Sr<sub>2</sub>Ag<sub>2</sub>HfSe<sub>5</sub> [C2/m, No. 12] was studied in r2SCAN, where its polycrystalline transverse sound velocity equals 2.055 km s⁻¹ and its θ<sub>D</sub>^el equals 233.1 K.
Mg<sub>2</sub>HgZnS<sub>4</sub> [R3m, No. 160] was studied in PBEsol, where its elastic constant C<sub>13</sub> equals 43.74 GPa, its elastic constant C<sub>33</sub> equals 107.1 GPa, its elastic constant C<sub>44</sub> equals 16.35 GPa, its ν (Hill average) equals 0.358, its longitudinal sound velocity v<sub>l</sub> (polycrystalline) equals 4.623 km s⁻¹ and its polycrystalline transverse sound velocity equals 2.173 km s⁻¹.